## KEuSiS4 (space group P21)
r2SCAN+rVV10 results
lattice parameter a: 6.516 Å
b-axis length: 6.641 Å
c lattice constant: 8.482 Å
unit cell parameter beta: 107.75 °

## zircon-type YAsO₄
HSEsol results
lattice parameter a: 7.009 Å
c lattice constant: 6.242 Å
lab value: a = 7.039, c = 6.272 Å (chernovite, single crystal)